SnRhAuS₃ (Cmcm) (at 300 kelvin) was studied in r2SCAN, where its cubic forces at classical thermal displacements percent of harmonic equals 18, its four phonon percent of heat carrying phonons scattering equals 20 and its tunnelling percent of conductivity equals 9.
Ba2MnTaO6 (I4/mmm) (at 600 K) was studied in r2SCAN+U, where its cubic forces at classical thermal displacements percent of harmonic equals 21, its four phonon percent of heat carrying phonons scattering equals 13 and its tunnelling percent of conductivity equals 14.
NbLa₂RbO₆ (C2/m) (at 600 kelvin) was studied in r2SCAN, where its cubic forces at classical thermal displacements percent of harmonic equals 21, its four phonon percent of heat carrying phonons scattering equals 9 and its tunnelling percent of conductivity equals 27.
Sr2Bi2O2Te3 (C2/m) (at 600 K) was studied in r2SCAN+rVV10, where its cubic forces at classical thermal displacements percent of harmonic equals 29, its four phonon percent of heat carrying phonons scattering equals 19 and its tunnelling percent of conductivity equals 18.